DFT results

Compound	Symmetry	System	Functional	Remark	Result
GeSi₄C₂	Cm	neutral silicon monovacancy (site 1 of 8), supercell size: 42 atoms	HSE06	-	electronic density of states near the Fermi level (within about 0.4 eV) 0.131 states/eV per atom
Hf-V-Rh compound Hf₂V₃Rh	R3̄m	-	r2SCAN	doubtful: the average over energy may be far from the value at the Fermi level itself, and can even change the other way	electronic density of states near the Fermi level (within about 0.4 eV) 0.789 states/eV per atom
zirconium titanium antimonide (ZrTi₆Sb₆)	P6/mmm	-	HSE06	-	electronic density of states near the Fermi level (within about 0.4 eV) 0.359 states/eV per atom
Mg-Ni compound MgNi₂	Fd3̄m	cobalt substituting for nickel, 1/16 substitution	PBEsol	-	electronic density of states near the Fermi level (within about 0.4 eV) 0.915 states/eV per atom; DOS spin polarization near EF -7.40 %; maximum local spin moment 1.097 Bohr magnetons
tantalum niobium tungsten carbide (TaNbW₂C₃)	R3m	nitrogen substituting for carbon (site 3 of 3), 1/12 substitution	HSE06	-	electronic density of states near the Fermi level (within about 0.4 eV) 0.362 states/eV per atom
Y-Pd-Ga compound Y₂PdGa₇	P4mm	neutral native gallium interstitial, supercell size: 30 atoms	r2SCAN	-	electronic density of states near the Fermi level (within about 0.4 eV) 0.311 states/eV per atom
Ca₆Sn₂NS	Fm3̄m	-	r2SCAN	-	electronic density of states near the Fermi level (within about 0.4 eV) 0.474 states/eV per atom
titanium cobalt sulfide (Ti₆CoS₂)	P31m	neutral cobalt antisite on the titanium site (11-fold site), supercell size: 27 atoms	SOGGA	-	electronic density of states near the Fermi level (within about 0.4 eV) 0.836 states/eV per atom
A15 Ti₃Ir	-	cobalt substituting for titanium, 1/24 substitution	HSEsol	-	electronic density of states near the Fermi level (within about 0.4 eV) 0.771 states/eV per atom
Sr-Mg-Au-Ga compound Sr₃Mg₂Au₄Ga₂	P3̄m1	-	mBEEF	-	electronic density of states near the Fermi level (within about 0.4 eV) 0.488 states/eV per atom
Ir-Ga compound Ir₂Ga	P2/m	cobalt substituting for iridium (next to 6 Ga and 7 Ir), 1/16 substitution	HSE06	-	electronic density of states near the Fermi level (within about 0.4 eV) 0.360 states/eV per atom
Yb-Pt compound YbPt₃	Pm3̄m	-	r2SCAN	doubtful	electronic density of states near the Fermi level (within about 0.4 eV) 4.167 states/eV per atom; G_Hill 68.66 GPa; E_Hill 183.0 GPa; Poisson's ratio (Hill) 0.333; polycrystalline longitudinal elastic wave velocity vl 3.831 km s⁻¹; speed of sound (shear waves, polycrystal) 1.918 km s⁻¹
Mg-La-Pt-Al compound MgLaPt₂Al₂	P3̄m1	manganese substituting for magnesium, 1/6 substitution	PBEsol	-	electronic density of states near the Fermi level (within about 0.4 eV) 0.587 states/eV per atom; DOS spin polarization near EF -4.36 %; total spin magnetic moment of the cell 3.151 Bohr magnetons; maximum local spin moment 3.335 Bohr magnetons
pyrite-type ruthenium dioxide	-	-	HSE06	-	electronic density of states near the Fermi level (within about 0.4 eV) 0.288 states/eV per atom
CuCoNiS4	Imma	neutral Co-on-Ni antisite, 28-atom cell	HSE06	-	electronic density of states near the Fermi level (within about 0.4 eV) 0.163 states/eV per atom
La-Sc-Pt-Al compound La₂ScPt₄Al₃	P4̄m2	-	PBEsol	-	electronic density of states near the Fermi level (within about 0.4 eV) 0.741 states/eV per atom